1. a bilayer of H-MoSTe (Te-Mo-S from the bottom) on H-MoSTe (S-Mo-Te from the bottom) sliding from AbA BcB to AbA CaC stacking, sites lettered from the bottom, anions in capitals: optB86b-vdW (remark: the same calculation in r2SCAN+rVV10 missed its lab check; sensitive to the choice of valence shells) width of a shear stacking boundary according to the Frenkel-Kontorova model 4.08 nm